DFT results

Compound	Case	Method	Remark	Bader charge of the attacked Se [e]	Bader charge of the leaving Se [e]	Bader charge of the molecule's O [e]	Bader charge of the transferred H [e]
GeSe2 glass	reaction Se-Se + CH3OH → Se-OCH3 + H-Se of one molecule with one Se-Se bond, at one 2.36 Å bond picked for a low transition state, with the attacked Se bonded to 1 Ge and 1 Se, and the leaving Se to 1 Se and 1 Ge at an angle of 101° to the bond, in the product	r2SCAN+rVV10	a learned potential made the glass	0.18	-0.14	-1.04	-0.03